Relaxed structures from a DFT study of interstitial O near the interface of amorphous Al2O3 on amorphous In3GaZn2O8

They can include metastable forms and reference structures, such as a clean host or a free molecule. Learned potentials proposed many of the starting structures, and made any amorphous part.

A periodic cell (Al52Ga10In30O159Zn20), relaxed in r2SCAN:
271
Lattice="11 0 0 0 11 0 0 0 26.1985" pbc="T T T"
O 7.542 9.47 0.247
O 0.324 10.058 0.21
In 8.241 3.525 0.393
In 2.551 3.753 0.642
O 5.541 7.157 0.613
Zn 6.935 0.234 0.815
Zn 3.587 0.344 0.776
O 9.214 5.192 1.012
Ga 5.729 5.271 1.049
In 3.469 7.456 1.109
In 9.397 9.102 1.079
O 5.97 3.2 1.154
O 1.316 7.73 1.16
O 3.851 5.222 1.42
In 0.085 6.029 1.413
Zn 0.044 2.429 1.628
O 9.177 2.249 1.714
O 3.269 9.677 1.74
O 3.287 2.042 1.913
Zn 1.334 9.71 1.962
O 1.032 3.993 2.263
O 5.851 0.112 2.434
O 9.447 7.493 2.413
O 0.86 0.798 2.563
O 8.853 10.519 2.573
Zn 8.456 5.73 2.725
In 5.332 2.122 2.796
O 6.521 5.641 2.758
O 3.937 7.269 3.17
Zn 4.13 5.191 3.425
Ga 10.324 0.099 3.508
Ga 2.337 1.546 3.475
Zn 8.866 2.734 3.539
O 0.573 6.519 3.618
O 0.245 9.446 3.638
In 4.285 9.463 3.572
O 7.159 1.971 3.945
O 9.439 4.51 4.021
Ga 10.196 7.738 4.126
O 4.713 3.526 4.204
O 6.153 8.93 4.215
In 7.268 10.705 4.157
O 3.549 0.378 4.276
In 0.648 4.445 4.316
Zn 2.314 7.128 4.298
O 10.037 1.504 4.611
In 6.42 6.894 4.58
O 2.66 5.293 4.826
O 1.765 2.586 4.886
O 8.544 7.136 5.019
O 2.946 8.726 5.226
Zn 1.179 9.501 5.384
In 6.311 2.884 5.634
O 8.841 10.169 5.588
O 6.854 5.001 5.685
O 10.849 8.105 5.907
Zn 4.31 0.507 6.049
O 6.343 0.498 5.99
In 8.962 4.993 6.074
In 3.133 3.9 6.207
O 0.115 4.855 6.307
O 5.154 6.932 6.273
In 9.159 1.05 6.486
Zn 1.171 1.605 6.529
O 4.508 2.381 6.614
O 8.126 2.957 6.76
In 8.883 8.413 6.858
O 1.174 10.67 6.87
Zn 0.39 6.575 7.076
In 3.885 8.26 7.127
Zn 5.868 5.484 7.323
O 10.607 2.013 7.518
O 4.3 10.306 7.614
O 2.116 2.847 7.746
O 9.363 6.428 7.668
O 1.786 7.767 7.875
O 7.162 8.745 7.987
In 6.436 10.766 8.005
O 4.172 4.721 8.072
Ga 0.927 9.477 8.221
O 8.361 0.561 8.402
In 3.995 2.546 8.7
O 10.174 9.157 8.798
O 5.954 1.718 8.917
In 7.791 2.785 8.871
O 6.832 4.835 8.923
In 0.362 3.021 9.123
O 4.376 8.031 9.236
Zn 8.649 5.603 9.277
O 9.438 3.858 9.747
Zn 2.274 7.511 9.823
O 1.813 9.651 9.842
In 6.557 8.157 9.906
In 3.95 10.113 9.858
O 3.253 1.082 10.001
In 4.815 5.212 10.046
In 9.265 0.088 10.194
O 6.074 10.204 10.21
O 10.862 1.336 10.389
O 1.815 3.742 10.406
O 8.502 7.214 10.424
Ga 10.156 8.066 10.356
O 0.523 6.91 10.628
Zn 1.496 0.43 10.677
O 4.628 3.256 10.713
Zn 5.954 1.645 10.916
O 7.955 1.687 10.905
O 3.197 6.311 11.051
O 6.013 6.493 11.159
O 9.861 9.533 11.534
Ga 2.997 2.749 11.559
In 1.417 5.313 11.848
In 9.197 2.947 11.968
O 3.735 9.522 11.983
Zn 7.876 6.439 12.174
O 2.11 1.289 12.326
In 4.483 7.467 12.3
O 10.816 4.03 12.492
O 5.273 1.207 12.658
O 7.978 4.601 12.686
O 6.254 8.555 12.691
Zn 5.539 10.329 12.703
O 2.902 4.088 12.829
Ga 9.938 9.01 13.324
O 10.049 1.408 13.353
O 8.722 7.606 13.518
Ga 0.865 1.452 13.63
In 2.48 9.498 13.64
O 0.635 8.416 13.749
O 0.962 5.699 14.021
O 3.395 7.564 13.999
Ga 5.899 1.961 14.186
Al 0.039 4.246 14.209
O 7.724 2.393 14.265
O 5.619 3.82 14.259
Al 7.38 4.186 14.278
Zn 3.788 4.409 14.4
In 7.157 8.565 14.582
O 6.357 10.512 14.643
O 1.352 10.966 14.596
O 1.033 2.901 14.747
O 9.4 9.957 14.85
Al 0.774 7.12 14.959
In 9.149 1.149 15.276
O 9.655 4.491 15.299
O 7.312 5.648 15.376
O 3.107 9.408 15.72
Al 3.653 7.66 15.837
O 5.288 1.578 15.948
O 4.047 5.793 15.854
O 10.231 7.275 15.876
O 5.645 7.687 15.914
Al 8.971 6.015 16.035
O 1.941 6.922 16.24
Al 6.14 0.05 16.285
O 3.062 3.538 16.294
Al 9.784 8.979 16.32
Al 1.859 10.531 16.281
Al 5.755 5.875 16.367
Al 1.323 2.634 16.516
O 8.099 8.431 16.63
O 10.525 2.044 16.7
Al 2.424 5.225 16.691
O 7.824 0.354 16.822
O 8.128 3.042 16.811
O 2.163 1.14 16.886
O 0.313 9.734 16.938
Al 4.581 2.872 16.984
O 0.741 4.344 17.033
Al 9.909 3.714 17.142
O 5.689 4.249 17.218
O 5.507 9.829 17.378
Al 6.546 8.27 17.498
O 8.905 5.238 17.655
O 3.89 7.754 17.869
O 6.61 6.429 17.957
Al 7.222 4.546 18.102
O 7.568 2.758 18.166
O 2.61 10.246 18.237
Al 7.846 1.04 18.431
O 2.608 5.317 18.448
Al 4.112 9.407 18.363
O 4.233 2.035 18.482
Al 2.554 1.133 18.727
Al 0.848 9.621 18.674
O 1.442 2.594 18.785
O 10.098 3.462 19.026
Al 2.733 6.978 18.952
Al 1.166 4.387 19.06
O 6.399 0.484 19.225
O 1.332 7.995 19.151
O 6.816 8.551 19.263
O 10.159 9.092 19.267
O 9.306 0.833 19.364
Al 10.846 1.871 19.441
O 0.065 5.733 19.433
O 0.788 0.234 19.517
Al 7.21 6.822 19.717
Al 9.423 5.027 19.84
O 7.446 4.804 19.868
Al 10.666 7.426 19.887
Al 5.06 1.542 20.004
O 8.933 6.818 20.011
O 4.511 9.365 20.168
Al 9.461 10.316 20.284
O 3.329 0.897 20.425
Al 6.345 9.964 20.356
O 3.411 6.802 20.569
O 1.84 4.315 20.887
O 5.91 6.428 20.892
O 5.912 2.841 20.97
O 7.955 10.209 21.103
O 0.398 1.928 21.216
Al 6.121 4.658 21.308
Al 4.797 7.78 21.326
Al 0.93 0.222 21.421
O 5.533 0.382 21.442
O 2.041 9.841 21.537
Al 3.76 10.491 21.509
O 9.809 4.634 21.562
Al 2.923 5.505 21.648
O 0.131 7.444 21.606
O 10.405 10.413 21.734
O 6.143 8.808 21.998
Al 1.331 3.101 22.061
O 4.343 4.58 22.204
Al 6.485 1.699 22.319
Al 1.668 8.165 22.386
Al 0.07 5.761 22.477
O 3.587 8.301 22.597
O 8.15 2.289 22.689
Al 7.535 9.588 22.698
O 7.16 4.855 22.82
O 1.851 6.305 22.797
Al 8.807 4.103 22.938
O 2.721 2.423 22.999
O 0.587 4.046 23.306
O 3.933 10.916 23.323
O 0.972 0.438 23.427
Al 10.442 10.023 23.435
Al 4.108 3.403 23.509
O 8.967 8.913 23.489
O 7.006 0.091 23.6
O 5.554 2.392 23.696
O 9.773 5.889 23.722
Al 2.603 0.872 23.885
O 0.722 8.813 23.863
O 4.973 6.448 24.059
Al 6.517 5.759 24.223
Al 4.104 7.911 24.221
Al 8.513 1.51 24.267
Al 9.217 7.375 24.411
Al 5.375 10.808 24.362
O 9.802 0.328 24.582
O 9.31 3.369 24.591
O 7.518 7.115 24.835
O 5.346 9.101 24.828
Al 0.041 3.849 24.95
O 3.971 3.392 25.295
Al 0.492 0.61 25.378
O 2.78 8.035 25.355
O 2.309 0.621 25.564
Al 5.655 2.593 25.597
O 6.552 4.604 25.568
Al 0.986 8.399 25.624
O 7.431 1.79 25.662
O 5.157 0.769 25.843
O 10.235 7.746 25.799
Al 6.515 8.208 25.827
O 0.424 2.337 25.863
O 0.988 4.956 25.953

A periodic cell (Al52Ga10In30O159Zn20), relaxed in r2SCAN:
271
Lattice="11 0 0 0 11 0 0 0 26.1985" pbc="T T T"
O 7.543 9.469 0.246
O 0.325 10.058 0.21
In 8.242 3.525 0.393
In 2.552 3.753 0.642
O 5.542 7.157 0.613
Zn 6.936 0.233 0.816
Zn 3.588 0.344 0.776
O 9.214 5.192 1.012
Ga 5.73 5.271 1.049
In 3.469 7.456 1.109
In 9.398 9.102 1.079
O 5.97 3.2 1.153
O 1.316 7.729 1.16
O 3.851 5.222 1.42
In 0.085 6.029 1.412
Zn 0.045 2.43 1.627
O 9.177 2.249 1.714
O 3.269 9.677 1.741
O 3.287 2.042 1.913
Zn 1.334 9.71 1.962
O 1.032 3.994 2.263
O 5.851 0.112 2.435
O 9.448 7.493 2.413
O 0.86 0.799 2.562
O 8.853 10.519 2.572
Zn 8.456 5.73 2.725
In 5.332 2.122 2.795
O 6.522 5.641 2.759
O 3.938 7.269 3.171
Zn 4.131 5.191 3.425
Ga 10.325 0.1 3.506
Ga 2.337 1.547 3.475
Zn 8.866 2.734 3.54
O 0.573 6.519 3.618
O 0.244 9.447 3.637
In 4.285 9.463 3.572
O 7.159 1.971 3.945
O 9.44 4.51 4.021
Ga 10.196 7.738 4.126
O 4.713 3.525 4.204
O 6.153 8.93 4.216
In 7.268 10.705 4.157
O 3.548 0.378 4.276
In 0.649 4.446 4.316
Zn 2.314 7.128 4.298
O 10.037 1.503 4.611
In 6.42 6.894 4.581
O 2.661 5.293 4.826
O 1.765 2.586 4.886
O 8.544 7.136 5.019
O 2.945 8.727 5.227
Zn 1.179 9.501 5.383
In 6.311 2.884 5.634
O 8.839 10.169 5.589
O 6.854 5.001 5.686
O 10.849 8.105 5.907
Zn 4.309 0.507 6.049
O 6.342 0.498 5.99
In 8.962 4.993 6.074
In 3.132 3.901 6.207
O 0.115 4.856 6.307
O 5.154 6.932 6.273
In 9.16 1.05 6.487
Zn 1.17 1.605 6.529
O 4.508 2.381 6.614
O 8.125 2.957 6.76
In 8.882 8.413 6.858
O 1.171 10.67 6.87
Zn 0.389 6.575 7.076
In 3.885 8.26 7.127
Zn 5.868 5.484 7.324
O 10.606 2.016 7.517
O 4.299 10.307 7.614
O 2.116 2.846 7.746
O 9.363 6.428 7.668
O 1.786 7.767 7.875
O 7.161 8.745 7.987
In 6.436 10.766 8.005
O 4.172 4.722 8.073
Ga 0.926 9.477 8.221
O 8.362 0.561 8.402
In 3.996 2.546 8.7
O 10.174 9.157 8.799
O 5.954 1.717 8.917
In 7.791 2.785 8.871
O 6.832 4.835 8.924
In 0.362 3.022 9.122
O 4.376 8.031 9.236
Zn 8.649 5.603 9.277
O 9.438 3.858 9.748
Zn 2.275 7.511 9.823
O 1.813 9.651 9.842
In 6.557 8.157 9.907
In 3.949 10.113 9.858
O 3.254 1.083 10.001
In 4.816 5.212 10.047
In 9.265 0.087 10.194
O 6.074 10.204 10.211
O 10.862 1.337 10.388
O 1.815 3.742 10.406
O 8.502 7.214 10.424
Ga 10.156 8.066 10.356
O 0.524 6.91 10.628
Zn 1.496 0.43 10.676
O 4.629 3.256 10.713
Zn 5.954 1.645 10.916
O 7.955 1.687 10.905
O 3.197 6.311 11.051
O 6.013 6.493 11.16
O 9.861 9.533 11.534
Ga 2.997 2.748 11.559
In 1.417 5.313 11.848
In 9.197 2.948 11.967
O 3.735 9.522 11.983
Zn 7.876 6.439 12.174
O 2.11 1.289 12.326
In 4.483 7.467 12.3
O 10.816 4.03 12.492
O 5.273 1.207 12.658
O 7.978 4.601 12.686
O 6.254 8.555 12.691
Zn 5.54 10.329 12.702
O 2.902 4.088 12.829
Ga 9.938 9.01 13.324
O 10.049 1.407 13.352
O 8.722 7.606 13.518
Ga 0.864 1.452 13.63
In 2.48 9.498 13.639
O 0.636 8.416 13.749
O 0.962 5.698 14.022
O 3.395 7.563 13.999
Ga 5.899 1.961 14.186
Al 0.039 4.245 14.209
O 7.724 2.392 14.266
O 5.62 3.82 14.259
Al 7.381 4.186 14.278
Zn 3.788 4.408 14.4
In 7.157 8.565 14.582
O 6.358 10.512 14.643
O 1.352 10.966 14.596
O 1.033 2.901 14.747
O 9.4 9.957 14.849
Al 0.774 7.12 14.959
In 9.149 1.149 15.276
O 9.654 4.49 15.299
O 7.312 5.648 15.376
O 3.107 9.408 15.72
Al 3.653 7.66 15.836
O 5.288 1.578 15.948
O 4.047 5.793 15.853
O 10.231 7.275 15.875
O 5.645 7.687 15.914
Al 8.971 6.016 16.035
O 1.941 6.921 16.239
Al 6.14 0.05 16.284
O 3.062 3.537 16.294
Al 9.784 8.978 16.32
Al 1.859 10.531 16.281
Al 5.755 5.875 16.368
Al 1.323 2.634 16.516
O 8.099 8.431 16.63
O 10.525 2.044 16.7
Al 2.424 5.225 16.691
O 7.825 0.354 16.822
O 8.127 3.043 16.813
O 2.163 1.14 16.886
O 0.313 9.733 16.938
Al 4.581 2.872 16.984
O 0.741 4.344 17.032
Al 9.909 3.714 17.142
O 5.689 4.248 17.218
O 5.507 9.829 17.377
Al 6.546 8.27 17.498
O 8.906 5.239 17.655
O 3.891 7.754 17.869
O 6.61 6.429 17.957
Al 7.223 4.546 18.101
O 7.567 2.757 18.167
O 2.61 10.246 18.237
Al 7.846 1.039 18.431
O 2.609 5.317 18.448
Al 4.112 9.406 18.362
O 4.233 2.034 18.482
Al 2.554 1.133 18.727
Al 0.848 9.621 18.674
O 1.442 2.594 18.784
O 10.097 3.461 19.026
Al 2.733 6.978 18.952
Al 1.167 4.387 19.06
O 6.399 0.483 19.225
O 1.332 7.994 19.151
O 6.817 8.551 19.262
O 10.16 9.091 19.266
O 9.307 0.832 19.363
Al 10.846 1.871 19.441
O 0.065 5.732 19.433
O 0.789 0.234 19.517
Al 7.21 6.821 19.716
Al 9.424 5.027 19.84
O 7.447 4.804 19.868
Al 10.667 7.426 19.887
Al 5.06 1.541 20.004
O 8.933 6.818 20.011
O 4.511 9.365 20.168
Al 9.461 10.315 20.284
O 3.328 0.896 20.425
Al 6.345 9.963 20.357
O 3.411 6.801 20.568
O 1.841 4.314 20.886
O 5.911 6.428 20.892
O 5.913 2.841 20.969
O 7.955 10.209 21.103
O 0.398 1.928 21.216
Al 6.122 4.658 21.307
Al 4.798 7.78 21.326
Al 0.93 0.221 21.421
O 5.534 0.382 21.443
O 2.042 9.841 21.537
Al 3.76 10.491 21.509
O 9.809 4.633 21.562
Al 2.924 5.504 21.648
O 0.131 7.443 21.606
O 10.406 10.413 21.734
O 6.144 8.808 21.998
Al 1.332 3.1 22.061
O 4.344 4.58 22.204
Al 6.486 1.698 22.319
Al 1.668 8.165 22.386
Al 0.071 5.76 22.477
O 3.587 8.3 22.597
O 8.15 2.288 22.688
Al 7.535 9.588 22.698
O 7.161 4.855 22.82
O 1.851 6.305 22.797
Al 8.807 4.102 22.938
O 2.722 2.422 22.999
O 0.587 4.045 23.306
O 3.933 10.916 23.323
O 0.972 0.438 23.427
Al 10.443 10.023 23.435
Al 4.109 3.403 23.509
O 8.968 8.913 23.489
O 7.007 0.09 23.6
O 5.555 2.392 23.696
O 9.774 5.889 23.722
Al 2.603 0.872 23.885
O 0.722 8.813 23.863
O 4.974 6.448 24.06
Al 6.518 5.759 24.223
Al 4.105 7.911 24.221
Al 8.513 1.509 24.267
Al 9.218 7.375 24.411
Al 5.375 10.807 24.362
O 9.802 0.328 24.582
O 9.31 3.369 24.591
O 7.519 7.114 24.835
O 5.347 9.1 24.828
Al 0.042 3.848 24.949
O 3.971 3.391 25.295
Al 0.493 0.61 25.378
O 2.78 8.035 25.355
O 2.309 0.621 25.565
Al 5.655 2.593 25.597
O 6.553 4.605 25.569
Al 0.986 8.399 25.624
O 7.432 1.79 25.662
O 5.158 0.769 25.843
O 10.236 7.745 25.799
Al 6.516 8.208 25.827
O 0.424 2.337 25.862
O 0.988 4.955 25.952

A periodic cell (Al52Ga10In30O159Zn20), relaxed in r2SCAN:
271
Lattice="11 0 0 0 11 0 0 0 26.1985" pbc="T T T"
O 0.315 10.067 0.21
O 7.529 9.476 0.256
In 8.226 3.518 0.409
O 5.533 7.166 0.63
In 2.545 3.75 0.659
Zn 6.924 0.241 0.814
Zn 3.581 0.344 0.781
O 9.217 5.18 1.012
Ga 5.723 5.278 1.055
In 3.455 7.457 1.103
In 9.386 9.104 1.086
O 5.967 3.196 1.164
O 1.303 7.735 1.157
O 3.847 5.221 1.428
In 0.082 6.028 1.421
Zn 0.038 2.407 1.635
O 9.168 2.234 1.713
O 3.269 9.676 1.74
O 3.295 2.037 1.925
Zn 1.333 9.717 1.954
O 1.033 3.966 2.269
O 5.855 0.107 2.441
O 9.451 7.485 2.413
O 0.866 0.782 2.572
O 8.862 10.513 2.583
Zn 8.462 5.721 2.725
In 5.331 2.118 2.809
O 6.526 5.638 2.763
O 3.937 7.27 3.16
Zn 4.145 5.199 3.428
Ga 10.331 0.079 3.531
Ga 2.345 1.527 3.478
Zn 8.876 2.727 3.538
O 0.585 6.502 3.609
O 0.258 9.431 3.635
In 4.3 9.454 3.563
O 7.167 1.965 3.941
O 9.455 4.503 4.015
Ga 10.214 7.728 4.12
O 4.726 3.535 4.222
O 6.167 8.921 4.219
In 7.282 10.696 4.156
O 3.572 0.372 4.279
In 0.668 4.429 4.316
Zn 2.322 7.122 4.294
O 10.057 1.508 4.605
In 6.447 6.888 4.584
O 2.67 5.29 4.828
O 1.793 2.575 4.888
O 8.566 7.13 5.019
O 2.97 8.715 5.223
Zn 1.206 9.487 5.373
In 6.344 2.874 5.636
O 8.888 10.161 5.561
O 6.886 4.988 5.686
O 10.884 8.084 5.894
Zn 4.348 0.482 6.049
O 6.384 0.482 5.998
In 8.991 4.986 6.066
In 3.183 3.879 6.178
O 0.138 4.833 6.308
O 5.169 6.901 6.26
In 9.198 1.036 6.481
Zn 1.214 1.589 6.527
O 4.548 2.358 6.615
O 8.162 2.943 6.752
In 8.922 8.41 6.849
O 1.21 10.657 6.857
Zn 0.427 6.558 7.064
In 3.916 8.237 7.119
Zn 5.895 5.467 7.321
O 10.649 1.998 7.512
O 4.339 10.274 7.603
O 2.16 2.844 7.735
O 9.402 6.419 7.655
O 1.824 7.749 7.864
O 7.198 8.717 7.979
In 6.469 10.741 8.013
O 4.202 4.707 8.073
Ga 0.97 9.462 8.206
O 8.402 0.532 8.388
In 4.04 2.537 8.696
O 10.209 9.124 8.744
O 5.987 1.698 8.932
In 7.816 2.753 8.85
O 6.853 4.81 8.921
In 0.428 3.036 9.087
Zn 8.664 5.577 9.232
O 4.417 7.993 9.23
O 9.482 3.842 9.699
Zn 2.297 7.501 9.817
O 1.842 9.642 9.833
O 3.304 1.048 9.948
In 6.6 8.134 9.909
In 3.989 10.083 9.854
In 4.829 5.227 10.042
In 9.312 0.071 10.187
O 6.109 10.172 10.192
Ga 10.165 8.015 10.282
O 10.906 1.345 10.363
O 1.842 3.78 10.412
O 8.519 7.153 10.403
Zn 1.558 0.458 10.635
O 0.548 6.894 10.604
O 4.656 3.261 10.716
Zn 5.997 1.673 10.943
O 8 1.666 10.873
O 3.223 6.327 11.065
O 6.037 6.481 11.184
O 9.855 9.462 11.464
Ga 3.027 2.826 11.568
In 9.301 2.967 11.811
In 1.447 5.36 11.897
O 3.748 9.535 11.995
Zn 7.884 6.273 12.131
O 2.194 1.329 12.289
In 4.511 7.479 12.315
O 10.834 4.098 12.453
O 7.956 4.429 12.644
O 5.396 1.222 12.709
O 6.258 8.599 12.7
Zn 5.546 10.352 12.742
O 2.941 4.133 12.861
O 10.113 1.419 13.191
Ga 9.92 8.832 13.22
O 8.694 7.445 13.463
Ga 0.927 1.49 13.557
In 2.45 9.462 13.625
O 0.639 8.356 13.698
O 3.403 7.545 13.999
O 0.921 5.696 14.086
Al 10.949 4.271 14.19
Ga 5.977 1.949 14.276
O 5.723 3.791 14.298
Al 7.56 4.159 14.351
Zn 3.897 4.417 14.403
O 1.317 10.982 14.546
O 7.773 2.341 14.614
In 7.172 8.521 14.561
O 9.337 9.84 14.635
O 0.954 2.915 14.707
O 6.414 10.515 14.73
Al 0.716 7.138 15.003
In 9.346 1.049 15.091
O 9.441 4.524 15.104
O 7.245 5.677 15.367
O 3.084 9.424 15.695
Al 3.634 7.657 15.842
O 4.029 5.768 15.886
O 10.174 7.335 15.88
O 5.579 7.692 15.927
O 5.25 1.553 16.012
Al 8.916 6.068 15.984
O 1.922 6.934 16.244
Al 1.824 10.544 16.248
O 3.004 3.534 16.285
Al 9.658 9.114 16.311
Al 6.016 10.997 16.335
Al 5.738 5.859 16.392
Al 1.231 2.674 16.482
O 10.424 2.139 16.63
O 8.014 8.357 16.572
Al 2.365 5.223 16.678
O 2.049 1.164 16.873
O 0.32 9.712 16.877
O 9.03 10.858 16.859
Al 4.509 2.87 17
O 0.653 4.361 17.018
O 5.696 4.185 17.243
O 7.644 0.07 17.258
Al 9.761 3.625 17.32
O 5.393 9.819 17.433
O 8.84 5.182 17.545
Al 6.473 8.265 17.487
O 7.994 2.854 17.79
O 3.819 7.75 17.885
O 6.562 6.419 17.974
Al 7.232 4.45 18.111
O 2.55 10.284 18.232
O 2.529 5.313 18.444
Al 4.01 9.391 18.401
O 4.132 2.067 18.506
Al 7.83 1.308 18.556
Al 0.778 9.646 18.634
Al 2.481 1.15 18.722
O 1.388 2.602 18.814
Al 2.651 6.973 18.95
O 10.153 3.528 19.138
Al 1.072 4.402 19.058
O 6.343 0.673 19.243
O 1.282 8.035 19.16
O 6.764 8.575 19.247
O 10.099 9.133 19.263
O 0.006 5.787 19.439
O 0.719 0.238 19.542
O 9.259 0.978 19.508
Al 10.841 1.903 19.551
Al 7.157 6.843 19.687
O 7.451 4.744 19.869
Al 9.392 5.066 19.927
Al 10.615 7.474 19.897
Al 4.96 1.592 20.038
O 8.872 6.834 20.018
O 4.468 9.389 20.174
Al 6.305 10.019 20.316
Al 9.433 10.382 20.281
O 3.254 0.907 20.452
O 3.369 6.815 20.558
O 1.787 4.343 20.903
O 5.88 6.421 20.871
O 5.848 2.867 21.002
O 7.91 10.241 21.074
O 0.4 1.932 21.286
Al 6.088 4.67 21.324
Al 4.771 7.791 21.307
O 5.481 0.394 21.442
Al 0.91 0.216 21.451
Al 3.726 10.497 21.526
O 9.786 4.657 21.614
Al 2.887 5.526 21.649
O 0.09 7.455 21.618
O 2.013 9.837 21.557
O 10.367 10.429 21.751
O 6.117 8.811 21.979
Al 1.33 3.126 22.095
O 4.306 4.609 22.221
Al 6.45 1.702 22.329
Al 1.638 8.175 22.392
Al 0.052 5.778 22.511
O 3.572 8.3 22.594
O 8.115 2.307 22.695
Al 7.503 9.599 22.668
O 7.132 4.876 22.832
O 1.826 6.33 22.81
O 2.713 2.441 23.025
Al 8.772 4.115 22.97
O 0.582 4.07 23.336
O 3.908 10.92 23.338
Al 10.403 10.021 23.445
O 0.963 0.435 23.454
Al 4.093 3.431 23.531
O 8.925 8.92 23.482
O 6.974 0.101 23.582
O 5.533 2.409 23.709
O 9.755 5.901 23.758
Al 2.591 0.89 23.906
O 0.686 8.815 23.867
O 4.945 6.444 24.095
Al 6.494 5.77 24.243
Al 4.085 7.916 24.219
Al 8.499 1.523 24.268
Al 9.189 7.392 24.421
Al 5.356 10.807 24.366
O 9.777 0.333 24.585
O 9.291 3.372 24.6
O 7.495 7.122 24.849
O 5.33 9.102 24.832
Al 0.022 3.86 24.971
O 3.962 3.403 25.316
Al 0.477 0.616 25.376
O 2.761 8.051 25.353
O 2.297 0.649 25.585
Al 5.641 2.594 25.607
O 6.544 4.61 25.582
Al 0.966 8.408 25.626
O 7.416 1.791 25.663
O 5.146 0.77 25.847
O 10.211 7.765 25.805
Al 6.497 8.219 25.838
O 0.397 2.34 25.867
O 0.983 4.959 25.971
